r2SCAN meta-GGA run on ErFe₄Ge₂ (erbium iron germanide) (P4₂/mnm) finished: volume = 15 Å³ per atom
r²SCAN+U shifted to the HSE06 gap run on Mg₃₀ZnVO₃₂ (magnesium zinc vanadium oxide) (P4/mmm) finished: onset of direct absorption at 1 per μm = 6.21 eV, calculated onset above band gap = 3.07 eV, onset of direct absorption at 10 per μm = 6.69 eV, direct absorption at 589 nm = 0.00 per μm, efficiency of an ideal solar cell 0.5 μm thick by direct absorption = 0.0 %